Simulation summary

compound  space group  theory  remark  mixing energy relative to SnO₂ and WO₂ in the P42/mnm structure [meV atom⁻¹]
tin tungsten oxide (SnWO₄)  I4₁md, No. 109  LDA  doubtful: it includes the strain energy of another functional's geometry  119.3